r2SCAN+D3(BJ) run on Ca2SnO4 (space group Pbam), Re substituting for Sn, 1 in 4 finished: substitution energy E_sub = 1.6 eV
GGA-PBEsol run on Ba2SiS4 (barium orthothiosilicate) (space group Ama2), germanium-for-silicon substitution, 1-in-4 replacement finished: substitution energy E_sub = 1.1 eV